Simulation summary

PBEsol ΔSCF on r2SCAN+rVV10 geometries run on a-Al2O3 (7.2 OH/nm²), Al atom (bonded to C and 2 Cl, and to O of the surface) of intact adsorbed AlMeCl2, adsorbed at a surface density of 0.90 × 10¹⁴ per cm² (remark: not checked against measurements; one small patch, and a learned potential made the glass; the surface is metastable, as it has a lower form) finished: core-level Al 2p3/2 binding-energy shift (relative to Al bonded to C and 2 Cl in gaseous AlMeCl2) = -2.04 eV